Simulation summary

With r2SCAN+rVV10, we obtain for the reaction O-H* + PH2(tBu) → O-PH(tBu)* + H2 (PH2(tBu) = (tert-butyl)phosphine) on amorphous HfO2 with 6.7 OH per 100 Å² of surface (slab cell with a surface area of 1.19 nm²) (remark: one patch of a glass that a learned potential made; other bonds change too) a d_P-O (new bond, product state) of 1.55 Å.